Calculated properties

formula, space group, theory, remark, result
monoclinic Li3CuMg8In4S16, Cm, "derived from HSE06, and from the study of self-trapping (r²SCAN, with the carrier's self-interaction removed), with any spin-orbit correction", -, computed band gap (including any spin-orbit correction) minus the self-trapped hole level depth 2.36 eV
orthorhombic K2HoMoO4(PO4), Ibca, HSE06, 4f levels left out, computed min. direct gap 5.49 eV; computed band gap with SOC 5.48 eV
tetragonal Sr4Bi2O(103) slab, I4mm, r²SCAN+rVV10, may be polar, E_surf 0.8 J/m²
orthorhombic Ba2UO3N, Immm, r2SCAN, -, largest local moment 0.93 μ_B; J_s 0.00 T; magnetic energy difference ΔE = E_other − E_FM (lowest-energy other order) -19 meV per magnetic atom
monoclinic Ta18HgGe11, C2, r2SCAN, -, atomic volume 17 Å^3/atom
orthorhombic CeRhGa(101) slab, Pnma, r2SCAN, -, work function Φ 2.5 eV
mullite-type Bi2Fe2Al2O9, -, r2SCAN, -, formation energy from the elements -2.1 eV/atom
AlGePo, R-3m, r2SCAN, -, D_calc 5.59 g/cm3; energy relative to the most stable decomposition products -17 meV atom⁻¹; E_coh per atom 3.41 eV/atom